Simulation summary

PBEsol, with HSE06's band energies run on ordered Cd0.5Zn0.5Te [I-42d], carriers: holes finished: hole mobility along the highest-mobility axis (full matrix elements) = 130 cm²/(V s), in-plane hole mobility (ab plane of a tetragonal, trigonal or hexagonal crystal) = 130 cm²/(V s), mobility of holes in the c direction for tetragonal, trigonal or hexagonal symmetry = 130 cm²/(V s), μ(m*_DOS/m0)^(3/2) for holes = 64 cm²/(V s), hole transport lifetime τtr = 38 fs, magnitude of the Seebeck coefficient at a hole concentration of 10¹⁸ cm⁻³ in that model = 430 μV/K